DFT results

Ga2AlN2P [Imm2], (100) slab, 5.1 Å film
functional: HSE06
calculated energy gap: 2.25 eV

TaWSSe3 [P-3m1], neutral antisite W on the Ta sublattice (WTa), 36-atom cell
functional: r2SCAN+rVV10
mean outward NN displacement Δr around the defect: -0.032 Å
largest displacement of a host atom: 0.033 Å

molybdenum phosphide [P3m1], K on the Mo site (KMo), 1 in 18
functional: SevenNet-0 (machine-learned potential)
substitutional energy: 3.88 eV

Mg3Y2 [P4/mmm]
functional: r2SCAN
average DOS within approximately ±0.2 eV of the Fermi level: 0.764 states/eV per atom